Simulation summary

Calculations on Y2MoN2O2 [P-6m2, no. 187] (pressurized to 2.5 GPa) with MACE-MPA-0 (machine-learned potential) yield an average volume per atom of 14.2 Å³/atom. With GFN1-xTB (tight binding), we obtain for 6H-SiC [P6_3mc, no. 186] (initial space group P63mc) a total-energy difference E − E_Cm of -509.9 meV atom⁻¹. With r2SCAN+rVV10, we obtain for LiBiSCl2 [Cmcm] a calculated band gap of 2.72 eV. Calculations on WSO6 [P4mm, no. 99] with LAK (remark: doubtful: it includes the strain energy of another functional's geometry) yield a ΔH_f of -1.43 eV/atom. Calculations on In4NPAs2 [P1, no. 1] (P1 configuration, 58% heteroatomic pairs) with r2SCAN yield a mass per unit volume of 5.637 g/cm^3, a mean nearest-neighbour (NN) spacing of 2.387 Å, a unit cell dimension a of 7.082 Å, a b-axis length of 8.166 Å and a c lattice constant of 8.173 Å. With MACE-MPA-0 (machine-learned potential), we obtain for PbZnSeTe [R3m, no. 160] a ΔH_f of -0.38 eV/atom. Calculations on PbZrO3 [P4mm, no. 99] with PBEsol yield a hole effective mass m_h* harmonically averaged over directions of 0.564 m_e. With optB88-vdW, we obtain for beta-SrCN2 (remark: without LO-TO splitting) a top zone-centre optical mode of 1984 cm⁻¹. With PBE, we obtain for Pd4Al3Pb [R3, no. 146] a ΔH_f of -0.63 eV/atom. Calculations on Ta [Im-3m] with LDA yield a bulk modulus of 218 GPa. Experiment gives it a bulk modulus of 200 GPa (298 K, isothermal). Calculations on Fe2Pt3Pd3 [P4mm, no. 99] (-2.25% biaxial strain parallel to (001)) with PET-OMat-S (machine-learned potential) yield an energy relative to the unstrained structure of 10.69 meV atom⁻¹ and a mean biaxial stress (tension positive) of -5.331 GPa. With LDA, we obtain for WVMo2S8 [P-6m2] a near-Fermi-level density of states (DOS, window half-width ≈ 0.4 eV) of 0.229 states/eV per atom and a maximum local spin moment of 0.028 μB. With PET-OMAD-S (machine-learned potential), we obtain for Hf2CAs [R-3m] a lowest zone-center optical phonon frequency (negative if imaginary) of 115.6 cm⁻¹. With PBE, we obtain for BaHg [Pm-3m, no. 221] a C44 of 14.78 GPa, a polycrystalline Poisson's ratio ν (Hill average) of 0.266, a polycrystalline longitudinal sound velocity of 2.317 km s⁻¹, a transverse wave speed c_T in a polycrystalline solid of 1.309 km s⁻¹ and a Debye temperature Θ_D from the average sound velocity of 129.4 K. With LDA, we obtain for cubic perovskite PbMoO3 [Pm-3m, no. 221] (pressurized to 2 GPa) a near-Fermi-level density of states (DOS, window half-width ≈ 0.2 eV) of 0.384 states/eV per atom. With optB88-vdW, we obtain for Mo2S3Te [P3m1] a calculated band gap of 0.26 eV. With PBE, we obtain for Sr2ZrNbO6 [P4/mmm, no. 123] (remark: doubtful: it includes the strain energy of another functional's geometry) a ΔH_f of -3.01 eV/atom. With MACE-MPA-0 (machine-learned potential), we obtain for RuCoSi4 [R-3m, no. 166] (remark: doubtful: it relaxed to a cell whose proportions differ from the given one's by over 8%; without LO-TO splitting) a top zone-centre optical mode of 334 cm⁻¹. With PBEsol, we obtain for In2Ga2P3As [R3m, no. 160] an average volume per atom of 23.4 Å³/atom. Calculations on CaC2-type LuC2 [I4/mmm] with r2SCAN (remark: without LO-TO splitting) yield a top zone-centre optical mode of 1667 cm⁻¹. With PBE, we obtain for MnFeNi6 [P4/mmm, no. 123] a ΔH_f of -0.11 eV/atom. Calculations on In5ScN6 [P31m, no. 157] with LDA yield an electron effective mass of 0.14 m_e. Calculations on FeNbO4 [F222, no. 22] with PBE yield a ΔH_f of -2.05 eV/atom. Calculations on CoAuAg2 [Pmm2] (on the lattice of IrAuAg2) with LAK yield a near-Fermi-level density of states (DOS, window half-width ≈ 0.2 eV) of 0.339 states/eV per atom, a DOS spin polarization near E_F of -31.07 % and a maximum local spin moment of 2.215 μB.